Compound; Space group; System; Method; Remark; Result
cobalt monosilicide; P213; freestanding 1.75-nm-thick (100)-oriented thin film, 32-atomic-layer slab, both surfaces Co/Si-terminated and cut 0.87 Å above the next Co/Si layer, ordered O adlayer on the top surface at 5.2 atoms/nm²; r2SCAN meta-GGA; "this method missed its lab check on elements' work functions; magnetic here, unlike the bulk, perhaps spuriously"; work function (mean of the top and bottom faces) 4.85 eV
tantalum carbide; Fm-3m; unsupported Ø 1.04 nm nanowire with [110] axial orientation, made, wire stoichiometry Ta12C12, 24 atoms in the 1D unit cell; RPBE on rescaled r²SCAN geometries; this method missed its lab check on elements' work functions; work function 4.45 eV
I-adsorbed Nb(110) (θ = 6.5 I/nm², initially adsorbate-free surface); -; 0.92 nm² surface cell; rev-vdW-DF2//r²SCAN+rVV10; r2SCAN+rVV10 missed its lab check on level shifts; "work function 3.96 eV; change in work function from the unmodified surface -0.75 eV"
NbN(100) slab, initially bare, with H surface coverage of 15.5 atoms per square nanometre; -; 0.78 nm² surface cell; rev-vdW-DF2//r²SCAN+rVV10; a rebuilt layer, which a real surface needn't reach; "work function 3.33 eV; change in work function from the unmodified surface -0.22 eV"